Simulation summary

cubic RhZnSn in F-43m, #216; HSE06; formation energy from the elements -0.4 eV per atom
rhombohedral NaAgYInI6 in R3, #146, ε_biax = -1% in the (0001) plane; PBEsol (remark: without LO-TO splitting); maximum zone-center phonon frequency (no LO-TO splitting) 162 cm-1
rhombohedral HfTeH2 in R3m, #160; mBEEF; calculated energy band gap 0.5 eV
cubic Ag3AsSe4 in P-43m, #215; HSE06 (remark: without LO-TO splitting); maximum zone-center phonon frequency (no LO-TO splitting) 265 cm-1
tetragonal Sn3Si7 in I-4m2, #119; GFN1-xTB (tight binding) (remark: without LO-TO splitting); maximum zone-center phonon frequency (no LO-TO splitting) 435 cm-1
tetragonal molybdenum mononitride in I4/mmm, #139, in the CrN lattice; HSE06; calculated energy band gap 0.0 eV [experiment: unstrained MoN (phase not stated): band gap = 0 eV (a metal, no gap)]
rhombohedral Sb4Se3 in R-3m, #166, at a pressure of 2 GPa; PET-OMat-S+D3(BJ) (machine-learned potential); lowest ω_opt(Γ) (< 0 if imaginary) 43.10 cm-1
rhombohedral TiTa4 in R-3m, #166; LDA (remark: without LO-TO splitting); maximum zone-center phonon frequency (no LO-TO splitting) 203 cm-1
tetragonal TlInSeCl6 in I-4, #82, uniaxial strain ε = -2.4% along [001]; PBEsol (remark: without LO-TO splitting); maximum zone-center phonon frequency (no LO-TO splitting) 292 cm-1
rhombohedral AlBP2 in R3m, #160, uniaxial strain ε = +1% along [0001]; PBEsol (remark: without LO-TO splitting); maximum zone-center phonon frequency (no LO-TO splitting) 696 cm-1
monoclinic Zn2HgAsI3 in Pm, #6, biaxially strained by +2.4% in the (010) plane, cell otherwise fixed; PBEsol; calculated smallest valence-to-conduction band gap at the same k-point 0.645 eV
tetragonal Mg2ZnO3 in I4/mmm, #139, uniaxial strain ε = -1.2% along [110]; rigid-ion Morse (force field); average volume per atom 9 Å3/atom
tetragonal LaCo2GeP in I4mm, #107; HSE06; near-Fermi-level density of states (DOS, window half-width ≈ 0.2 eV) 0.430 states/eV per atom; spin polarization near the Fermi level -34.85 %; largest atomic spin magnetic moment 1.549 μ_B
tetragonal BaZrPt in P4/nmm, #129; MACE-MPA-0 (machine-learned potential); Voigt–Reuss–Hill shear modulus 17.82 GPa; Young's modulus (Voigt–Reuss–Hill average) 46.27 GPa; C11 98.64 GPa; C12 31.38 GPa; C13 27.87 GPa; C33 32.09 GPa
Ga3AlP2Sb2 in P3m1; HSE06; formation energy from the elements -0.3 eV per atom
tetragonal AgPbSeF in P4/nmm, #129; N12 (remark: without LO-TO splitting); maximum zone-center phonon frequency (no LO-TO splitting) 244 cm-1